First-principles data

r2SCAN+rVV10 gives wurtzite AlN with Ca on 25% of the cation sites and Ta on 12.5% of the cation sites (stress-free, one quasi-random Al30Ca12Ta6N48 cell) an effective coordination number (ECN) of Al of 3.8, a mean Al bond length of 1.908 Å, an effective coordination number (ECN) of Ta of 4.0, a mean Ta bond length of 1.965 Å, an effective coordination number (ECN) of Ca of 3.9 and a mean Ca bond length of 2.270 Å.
r2SCAN+rVV10 predicts that rocksalt-structured Al0.83Sc0.17N with substitutional Ga at a cation fraction of 8.33% (zero pressure, one Al36Sc8Ga4N48 SQS) has an effective coordination number (ECN) of Al of 5.9, a mean Al bond length of 2.047 Å, an effective coordination number (ECN) of Sc of 5.9, a mean Sc bond length of 2.144 Å, an effective coordination number (ECN) of Ga of 5.9 and a mean Ga bond length of 2.086 Å.
r2SCAN+rVV10 gives polar orthorhombic (Pca21) HfO2 with Al on 6.25% of the cation sites and compensating vacancies on 1.56% of the O sites (clamped to the polar phase's (111) plane at -2% biaxial strain, in its own lowest orientation, one quasi-random Hf30Al2O63 cell) (remark: the best-oriented polar phase is strongly distorted) an effective coordination number (ECN) of Al of 4.4, a mean Al bond length of 1.840 Å, an effective coordination number (ECN) of Hf of 6.5, a mean Hf bond length of 2.114 Å, an effective coordination number (ECN) of O of 3.2 and a mean O bond length of 2.094 Å.
r2SCAN+rVV10 predicts that rock salt-type AlN:Ca,V (25% Ca, 12.5% V, relative to all cations) (zero pressure, one Al30Ca12V6N48 SQS) has an effective coordination number (ECN) of Al of 4.6, a mean Al bond length of 1.996 Å, an effective coordination number (ECN) of V of 3.8, a mean V bond length of 1.853 Å, an effective coordination number (ECN) of Ca of 5.5 and a mean Ca bond length of 2.348 Å.
r2SCAN+rVV10 gives layered hexagonal (held flat) AlN with Mg on 12.5% of the cation sites and Mo on 4.17% of the cation sites (stress-free, one quasi-random Al40Mg6Mo2N48 cell) an effective coordination number (ECN) of Al of 4.5, a mean Al bond length of 1.945 Å, an effective coordination number (ECN) of Mg of 4.8, a mean Mg bond length of 2.072 Å, an effective coordination number (ECN) of Mo of 4.4 and a mean Mo bond length of 1.922 Å.
r2SCAN+rVV10 predicts that wurtzite Al0.75Sc0.25N co-doped with Zn (8.33% of cation sites) and Si (8.33% of cation sites) (zero pressure, one Al28Sc12Si4Zn4N48 SQS) has an effective coordination number (ECN) of Al of 3.9, a mean Al bond length of 1.895 Å, an effective coordination number (ECN) of Si of 3.9, a mean Si bond length of 1.778 Å, an effective coordination number (ECN) of Sc of 3.9 and a mean Sc bond length of 2.075 Å.
r2SCAN+rVV10 predicts that rocksalt-structured AlN with substitutional Er at a cation fraction of 8.33% (zero pressure, one Al44Er4N48 SQS) has an effective coordination number (ECN) of Al of 5.8, a mean Al bond length of 2.039 Å, an effective coordination number (ECN) of Er of 6.0, a mean Er bond length of 2.225 Å, an effective coordination number (ECN) of N of 5.7 and a mean N bond length of 2.049 Å.
r2SCAN+rVV10 gives wurtzite-structure Al0.75Sc0.25N with 2.08% of its cation sites occupied by Lu (zero pressure, one Al35Sc12LuN48 SQS) an effective coordination number (ECN) of Al of 4.0, a mean Al bond length of 1.904 Å, an effective coordination number (ECN) of Sc of 4.0, a mean Sc bond length of 2.074 Å, an effective coordination number (ECN) of Lu of 4.0 and a mean Lu bond length of 2.134 Å.
r2SCAN+rVV10 predicts that Al0.67Sc0.33N, layered hexagonal, buckling suppressed by constraint, Ga dopant on 16.7% of cation sites (epitaxially strained to the (0001) plane of the wurtzite phase at +3% biaxial strain, single Al24Sc16Ga8N48 SQS) has an effective coordination number (ECN) of Al of 4.0, a mean Al bond length of 1.931 Å, an effective coordination number (ECN) of Sc of 4.7, a mean Sc bond length of 2.092 Å, an effective coordination number (ECN) of Ga of 4.0 and a mean Ga bond length of 1.970 Å.